Computed values

Ba₃Al₁₂S₂₀ (P2₁), (100) face | r2SCAN | surface energy per unit area: 0.61 J m⁻²
Sr₈Ag₇Cu(AsO₄)₈ (Cmm2) | r²SCANh | magnetic moment per atom: 0.00 μB/atom
BaZn₂Si₂ (I4/mmm) | r2SCAN | average energy of a set of vacancies: 1.23 eV
Cr2MoO6 (P42/mnm) | r²SCAN+U | shear modulus μ: 109 GPa | E-modulus: 282 GPa
La6Sc4Ga3Al2BO24 (I-4) | HSEsol | theoretical lowest direct bandgap: 4.62 eV | theoretical SOC-corrected band gap: 4.61 eV | density: 5.56 g/cc | energy relative to competing phases: 55 meV/atom
Mg3HgS2Cl4 (C2/m) | r2SCAN | magnetic moment per atom: 0.00 μB/atom
CsZr₄Si₄Te₄ (Cmmm) | r2SCAN | shear modulus μ: 27 GPa | E-modulus: 67 GPa
Ba4Bi3 (I-43d) | r²SCAN+rVV10 | shear modulus μ: 14 GPa | E-modulus: 36 GPa
Ta₃Ni₄Si₂ (Cmcm) | r2SCAN | average volume per atom: 12.8 A^3/atom
Cu2Cd5InS8 (P-42m) | r2SCAN | density: 4.74 g/cc | energy relative to competing phases: 44 meV/atom | cohesive energy E_c: 3.11 eV atom⁻¹ | density of states at the Fermi energy: 0.39 per eV per atom
MoGaGe (P3212) | r2SCAN | magnetic moment per atom: 0.00 μB/atom
HfZr₃O (Pm3̄m) | r2SCAN | magnetic moment per atom: 0.00 μB/atom